Calculated properties

- WTa$_7$ (space group Pm-3): revTPSS formation energy from the elements 0.04 eV per atom